Li2GeS3 in Imm2 was studied in BLYP, where its lowest optical phonon at the zone centre (negative if imaginary) equals 101.2 cm⁻¹.
Sr$_3$SbBr$_3$ in Pm-3m was studied in PET-OMAD-S+D3(BJ) (machine-learned potential), where its energy of formation equals -1.94 eV/atom.
MgZnSi2As4 in Pc was studied in PBEsol+U, where its theoretical smallest direct gap equals 1.130 eV.
In2Te in Cmcm was studied in r2SCAN, where its lowest optical phonon at the zone centre (negative if imaginary) equals 23.89 cm⁻¹.
Within r2SCAN, KGaSe$_2$ in C2/c ((001) in-plane biaxial strain of +0.8%) (remark: without LO-TO splitting) is found to have a top optical phonon of 285 cm-1.
Within GW (G₀W₀@r²SCAN), Be$_2$Zn$_3$S$_4$Se in I-4m2 (strained +1.2% in shear between [100] and [001]) is found to have a theoretical smallest direct gap of 4.248 eV.
Within PBEsol, NaRbBi2O4 in C2 is found to have a volume of 19.7 Å³/atom.
Within HSEsol, Hf$_2$Mn$_3$Fe in R-3m is found to have a net moment of 1.81 μB/atom.
BAlPSb in R3m was studied in MN15-L, where its hole mass (harmonic mean over directions) equals 0.258 m_e.
HfPtAl in P6$_3$/mmc (constrained to the TiPtAl lattice) was studied in LDA, where its density of states within about 0.2 eV of the Fermi level equals 0.475 states/eV per atom.
ordered SnSb$_{1.5}$As$_{1.5}$ in Fmm2 was studied in r²SCAN+SOC, where its volume equals 26.9 Å³/atom.
InAu$_2$AsSe$_4$ in P1 was studied in sX-LDA, where its theoretical band gap equals 1.05 eV.